Computed values

compound, symmetry, system, theory, total energy per atom referenced to zero strain [meV atom⁻¹], half-trace of the in-plane stress tensor (compression negative) [GPa]
TlInSSe, P4/mmm, +1.2% biaxial strain in the (100) plane, PET-MAD-S 1.6 (machine-learned potential), 1.703, 0.902